Calculated properties

Task: estimate the DFT-r2SCAN result for Ga3Ba2Si (P6/mmm).
Answer: density of states within about 0.4 eV of the Fermi energy 0.430 states/eV per atom

Q: What does HSE12s give for Pt2CuAu (I4/mmm) (on the lattice of Pt2CuZn)?
A: The density of states within about 0.2 eV of the Fermi energy is 0.564 states/eV per atom and the mean magnitude of the group velocity on the Fermi surface is 5.115 10⁵ m/s.